First-principles data

Task: estimate the LDA result for the neutral F vacancy (V$_\text{F}$) (site 2 of 2) in PdO$_{2}$F$_{2}$ in P$\bar{1}$ (calculated in a cell of 30 atoms) (remark: doubtful).
Answer: calculated largest eigenvalue gap in the neighborhood of the Fermi level 0.254 eV

Task: estimate the HSE06 result for InGaAs2 in I-42m.
Answer: calculated largest eigenvalue gap in the neighborhood of the Fermi level 0.748 eV and calculated occupied-unoccupied gap 0.748 eV
Experiment gives Ga0.5In0.5As (alloy, F-43m) a band gap of 0.72 eV (polycrystal, 300 K, direct, n = 5e16 to 2.5e18 cm-3, photoconductivity).